First-principles data

According to r2SCAN+rVV10, NH2 adsorbed on hydroxylated wurtzite ZnO(10-10), with 3.0 terminal OH, 3.0 bridging OH and 3.0 H2O per nm² (coverage 0.75 per nm², intact) has a shortest adsorbate–surface N–Zn distance of 2.25 angstrom and a largest change in nitrogen-hydrogen bond length on adsorption of -0.005 angstrom.